| compound | space group | case | functional | remark | result | expt. |
|---|---|---|---|---|---|---|
| Ga2PAs | Cm | - | HSE | - | computed minimum direct band gap 2.007 eV | GaP0.5As0.5 (alloy, F-43m): smallest direct gap 2.04 eV (polycrystal, 1e+17 carriers per cm³, 300 K, electroreflectance) |
| HfZrNbN3 | I4mm | +2% biaxial strain in the (110) plane | r²SCAN | - | ΔE vs. the undeformed cell 17.01 meV per atom; mean in-plane stress σ∥ (positive = tensile) 11.61 GPa | - |
| YVS6 | - | isolated sheet, +1.2% biaxial strain in its plane | DFT-LDA | doubtful | E_vac − EF 6.0 eV | - |
| ordered Si0.5Ge0.5 | R3m | - | optB88-vdW | - | CBM effective mass 0.26 m0 | - |
| Rb2PbPBr | Cmmm | - | PET-OMAD-S (machine-learned potential) | - | E_f -0.6 eV/atom | - |
| Mg8S4Se3Te | P3m1 | +0.75% biaxial strain in the (0001) plane | DFT-LDA | - | mh* (harmonic average over directions) 0.444 m0 | - |
| HfSi5N8 | R-3m | - | GGA-PBE | - | computed minimum direct band gap 1.887 eV | - |
| titanium orthosilicate | P-6m2 | +0.5% uniaxial strain along [11-20] | GGA-PBE | - | ε∞ (isotropic average) 2.595; long-wavelength refractive index n∞ averaged over polarisation directions 1.611 | - |
| CdHgS2 | P3m1 | +2% uniaxial strain along [0001], other dimensions held | GGA-PBE | without LO-TO splitting | highest optical phonon frequency at Γ 274 1/cm | - |
| Cs3CoGe2O7 | C2/c | - | r²SCAN | - | net magnetic moment μ 0.3 μ_B/atom | - |
| LiMgH2 | P4/mmm | - | GGA-PBEsol | - | E_f 0.0 eV/atom | - |
| Ba2InTaO6 | P4/mmm | -1% biaxial strain in the (110) plane | GGA-PBEsol | - | a-axis length 4.106 angstrom; lattice parameter c 8.333 angstrom; ρ_calc 7.878 g/cm³; mean nearest-neighbor separation 2.166 angstrom; shortest Ba–neighbor distance in the first coordination shell 2.810 angstrom; first-shell Ba bond distance (max.) 3.045 angstrom | - |
| Li2BiNbO6 | P4/m | - | SevenNet-l3i5 (machine-learned potential) | without LO-TO splitting | highest optical phonon frequency at Γ 731 1/cm | - |
| NaFe2S4 | P2/m | - | MACE-MPA-0 (machine-learned potential) | - | K0 41 GPa | - |
| Fe4Co4CN | P4/mmm | - | r²SCAN | - | computed band gap Eg 0.0 eV | - |
| Al3In | Pm-3m | - | GGA-PBE | - | a-axis length 4.252 angstrom; ρ_calc 4.228 g/cm³; mean nearest-neighbor separation 3.007 angstrom; shortest In–neighbor distance in the first coordination shell 3.007 angstrom; first-shell In bond distance (max.) 3.007 angstrom | - |